First-principles data

r²SCAN predicts that Ag₁₂Zn₃In in No. 123 has a states at the Fermi level per eV per atom of its element (Ag 4d) of 0.041, a states at the Fermi level per eV per atom of its element (Zn 3d) of 0.004, a states at the Fermi level per eV per atom of its element (In 5s) of 0.094 and a states at the Fermi level per eV per atom of its element (In 5p) of 0.55.
r²SCAN predicts that Fe₅Rh₆Zn in No. 71 has a states at the Fermi level per eV per atom of its element (Fe 3d) of 0.94, a states at the Fermi level per eV per atom of its element (Rh 4d) of 0.19 and a states at the Fermi level per eV per atom of its element (Zn 3d) of 0.006.
r²SCAN predicts that Y₂FeZnC in No. 123 has a states at the Fermi level per eV per atom of its element (Y 4d) of 0.72, a states at the Fermi level per eV per atom of its element (Fe 3d) of 0.65, a states at the Fermi level per eV per atom of its element (Zn 3d) of 0.011 and a states at the Fermi level per eV per atom of its element (C 2p) of 0.083.
r²SCAN gives YRh₃As₂ in No. 12 a states at the Fermi level per eV per atom of its element (Y 4d) of 0.22, a states at the Fermi level per eV per atom of its element (Rh 4d) of 0.35, a states at the Fermi level per eV per atom of its element (As 4s) of 0.015 and a states at the Fermi level per eV per atom of its element (As 4p) of 0.15.
r2SCAN+rVV10 gives Ba₂PtP₂ in No. 12 a states at the Fermi level per eV per atom of its element (Ba 5d) of 0.24, a states at the Fermi level per eV per atom of its element (Pt 5d) of 0.48 and a states at the Fermi level per eV per atom of its element (P 3p) of 0.44.
r²SCAN predicts that SrAu₃ in No. 62 has a states at the Fermi level per eV per atom of its element (Sr 4d) of 0.29 and a states at the Fermi level per eV per atom of its element (Au 5d) of 0.059.
r²SCAN gives Mg16GaAl12 in R3m a states at the Fermi level per eV per atom of its element (Ga 4s) of 0.13, a states at the Fermi level per eV per atom of its element (Ga 4p) of 0.41 and a states at the Fermi level per eV per atom of its element (Al 3p) of 0.32.
r2SCAN+rVV10 gives NaMnUSe₄ in No. 74 a states at the Fermi level per eV per atom of its element (Mn 3d) of 0.30, a states at the Fermi level per eV per atom of its element (U 6d) of 0.096, a states at the Fermi level per eV per atom of its element (U 5f) of 1.46 and a states at the Fermi level per eV per atom of its element (Se 4p) of 0.22.
r²SCAN gives Zr₂MoCu in No. 225 a states at the Fermi level per eV per atom of its element (Zr 4d) of 0.73, a states at the Fermi level per eV per atom of its element (Mo 4d) of 0.60 and a states at the Fermi level per eV per atom of its element (Cu 3d) of 0.16.
r²SCAN gives Pt in P63/mmc a states at the Fermi level per eV per atom of its element (Pt 5d) of 1.67.
r²SCAN gives Hf₂GaAl in No. 11 a states at the Fermi level per eV per atom of its element (Hf 5d) of 0.81, a states at the Fermi level per eV per atom of its element (Ga 4s) of 0.016, a states at the Fermi level per eV per atom of its element (Ga 4p) of 0.15 and a states at the Fermi level per eV per atom of its element (Al 3p) of 0.19.
r²SCAN gives DyCoSi in Pnma a states at the Fermi level per eV per atom of its element (Dy 5d) of 0.58, a states at the Fermi level per eV per atom of its element (Co 3d) of 0.82 and a states at the Fermi level per eV per atom of its element (Si 3p) of 0.37.